{"formula": "Mn4FeCr3F20", "sg": "P-1", "case": "transition: Curie", "xc": "r2SCAN+U fit to orders", "mean-field Curie temperature by the fit to orders [K]": 179, "Curie-Weiss temperature by the fit to orders [K]": -108}
{"formula": "vanadium dioxide", "sg": "Pca2₁, No. 29", "xc": "r2SCAN+U fit to orders, mean field", "mean-field Curie temperature by the fit to orders [K]": 323}
{"formula": "Cr₃Se₃Br₂Cl", "sg": "P31m, No. 157", "case": "transition: Curie", "xc": "r2SCAN+rVV10 fit to orders, mean field", "mean-field Curie temperature by the fit to orders [K]": 462}
{"formula": "CrThSe₃", "sg": "Pnma, No. 62", "xc": "r2SCAN fit to orders, mean field", "mean-field Curie temperature by the fit to orders [K]": 131}
{"formula": "NbV3O6", "sg": "R3", "case": "transition: Curie", "xc": "r2SCAN+U fit to orders", "mean-field Curie temperature by the fit to orders [K]": 612, "Curie-Weiss temperature by the fit to orders [K]": -436, "magnon bandwidth by the fit to orders [meV]": 176, "spin-wave stiffness by the fit to orders [meV Å²]": 536}
{"formula": "CrAt₃", "sg": "R3̄, No. 148", "xc": "r2SCAN+rVV10 fit to orders, mean field", "mean-field Curie temperature by the fit to orders [K]": 169}
{"formula": "RbMnCrSe₂", "sg": "I4̄m2, No. 119", "case": "transition: Curie", "xc": "r2SCAN fit to orders", "mean-field Curie temperature by the fit to orders [K]": 1840, "Curie-Weiss temperature by the fit to orders [K]": -3088, "magnon bandwidth by the fit to orders [meV]": 217}
{"formula": "AgCr2Se3Cl", "sg": "Ima2", "xc": "r2SCAN fit to orders, mean field", "mean-field Curie temperature by the fit to orders [K]": 421}
{"formula": "LiCrVSe₃", "sg": "R3̄, No. 148", "case": "transition: Curie", "xc": "r2SCAN+rVV10 fit to orders, mean field", "mean-field Curie temperature by the fit to orders [K]": 308}
{"formula": "Rb2CrI2Cl2", "sg": "Cmce", "xc": "r2SCAN+rVV10 fit to orders, mean field", "mean-field Curie temperature by the fit to orders [K]": 369}
{"formula": "CrVO3F", "sg": "Amm2", "case": "transition: Curie", "xc": "PBE+U fit to orders, mean field", "mean-field Curie temperature by the fit to orders [K]": 259}
{"formula": "Li₂CoFe₃O₆", "sg": "C2/m, No. 12", "case": "transition: Curie", "xc": "r2SCAN+U fit to orders, mean field", "mean-field Curie temperature by the fit to orders [K]": 314}